Computed values

Calculations on a N substitutional on O (N_O) (site 3 of 3) in BaMnO3 (barium manganite) [R3m] (1 of 18 replaced) with r²SCAN+rVV10 yield a cell spin magnetic moment of 7 μB and a largest atomic spin magnetic moment of 2.567 μB.
Calculations on a neutral Fe-on-Zn antisite (Fe_Zn) in iron zinc gallium carbide (Fe4ZnGaC2) [P-6m2] (32-atom host supercell) with PBEsol+DMFT yield a highest long-lived on-site d-electron moment in the paramagnetic (PM) phase of 2.658 μB and an instantaneous d-shell moment (maximum over sites) of 2.825 μB.